First-principles data

* La2FeZnC [P4/mmm], Ga substituting for Zn, 16.7% Ga: PBEsol (remark: doubtful) N(E) within ~0.4 eV of E_F 0.708 states/eV per atom, spin polarization near the Fermi level -3.70 %, total spin magnetic moment of the cell 0.172 Bohr magnetons, largest atomic spin magnetic moment 0.922 Bohr magnetons